Computed values

titanium copper oxide Ti3Cu16O (P-3) | r²SCAN | shear modulus 34 GPa | elastic modulus 94 GPa
NaNb4C3As2 (R-3m) | r²SCAN | shear modulus 64 GPa | elastic modulus 168 GPa
Ca2CdO3 (P-3m1) | r2SCAN+rVV10 | shear modulus 68 GPa | elastic modulus 174 GPa
Zr3NiN (Cmcm) | r²SCAN | shear modulus 85 GPa | elastic modulus 217 GPa
cesium lutetium titanium oxide Cs2Lu2Ti3O10 (C2/c) | r2SCAN+U+rVV10 | shear modulus 47 GPa | elastic modulus 118 GPa
rubidium indium arsenide RbInAs (P21/c) | r2SCAN+rVV10 | shear modulus 11 GPa | elastic modulus 28 GPa
HfPd intermetallic (Cmcm) | r²SCAN | shear modulus 35 GPa | elastic modulus 97 GPa
Ba2Fe2GeO7 (P212121) | r2SCAN+U | shear modulus 34 GPa | elastic modulus 90 GPa
MgTaNb2 (P4/nmm) | r2SCAN+rVV10 | shear modulus 36 GPa | elastic modulus 97 GPa
pyrite-type rhodium(IV) oxide | r²SCAN | shear modulus 149 GPa | elastic modulus 381 GPa
rubidium sodium oxide RbNaO (P4/nmm) | r²SCAN | shear modulus 18 GPa | elastic modulus 47 GPa
BaMn3Co8Ge3As2 (P4/mmm) | r²SCAN | shear modulus 72 GPa | elastic modulus 180 GPa
PdCu5AlAs2 (R3m) | r²SCAN | shear modulus 15 GPa | elastic modulus 42 GPa
lithium beryllium oxide Li2BeO2 (P21/c) | r²SCAN | shear modulus 57 GPa | elastic modulus 140 GPa
IrZn intermetallic (P-6m2) | r²SCAN | shear modulus 111 GPa | elastic modulus 287 GPa
lanthanum bismuth magnesium oxide LaBiMg6O9 (P21/m) | r²SCAN | shear modulus 58 GPa | elastic modulus 146 GPa
BAs (P63mc) | r2SCAN+rVV10 | shear modulus 138 GPa | elastic modulus 314 GPa; vs experiment: BAs (cubic, F-43m): shear modulus 128 GPa, Young's modulus 388 GPa (single crystal)
NbGeAs (P4/nmm) | r2SCAN+rVV10 | shear modulus 95 GPa | elastic modulus 235 GPa
Hf12ZrN7 (R-3) | r²SCAN | shear modulus 74 GPa | elastic modulus 195 GPa
iridium aluminum silicide Ir19Al16Si26 (C2) | r²SCAN | shear modulus 74 GPa | elastic modulus 196 GPa
lanthanum titanium oxide La2Ti3O9 (P-3c1) | r²SCAN | shear modulus 99 GPa | elastic modulus 253 GPa
half-Heusler HfPtSn | r²SCAN | shear modulus 73.5 GPa | elastic modulus 190 GPa
ordered Mg0.5Zn0.5As2 (F222) | r²SCAN | shear modulus 26 GPa | elastic modulus 65 GPa
GdMnSc22Te12Se24 (Pmm2) | r2SCAN+rVV10 | shear modulus 29 GPa | elastic modulus 73 GPa
Zr4TaMoC2N2 (Pmma) | r²SCAN | shear modulus 153 GPa | elastic modulus 377 GPa
hafnium titanium nitride HfTiN (Cmmm) | r²SCAN | shear modulus 114 GPa | elastic modulus 290 GPa
K3Sr5Ge4Ta4O24 (R-3m) | r²SCAN | shear modulus 95 GPa | elastic modulus 242 GPa
BaLa3SbTe3 (P4/mmm) | r²SCAN | shear modulus 26 GPa | elastic modulus 66 GPa
rubidium thallium iodide Rb3Tl4I7 (R3) | r²SCAN | shear modulus 6 GPa | elastic modulus 15 GPa
hafnium copper germanide Hf5CuGe3 (P63/mcm) | r²SCAN | shear modulus 74 GPa | elastic modulus 190 GPa
PbSb2O6-type strontium metaantimonate | r²SCAN | shear modulus 50 GPa | elastic modulus 129 GPa
niobium boride Nb3B2 (P4/mbm) | r²SCAN | shear modulus 176 GPa | elastic modulus 426 GPa